Computed values

| formula | space group | case | functional | remark | result |
|---|---|---|---|---|---|
| β-Ga2O3 | C2/m | Ge on Ga's site next to Zn on Ga's site, charge +1, spin 1/2, on the Ga site with 4 O at a mean 1.84 Å and the Ga site with 4 O at a mean 1.84 Å, about C1 symmetry | PBEsol on HSE06 geometries | - | net spin magnetization summed over all Ga sites -0.01 electrons; net spin magnetization summed over all Ge sites 0.00 electrons; net spin magnetization summed over all O sites 1.00 electrons; net spin magnetization summed over all Zn sites 0.02 electrons |
| cyclo[C(CH)CHCHCHCH](ads) on HfN(100), Hf/N-terminated | - | - | r2SCAN+rVV10//rev-vdW-DF2 | the same calculation in rev-vdW-DF2 missed its lab check | E_form using CH4 gas and H2 gas as references 6.14 eV |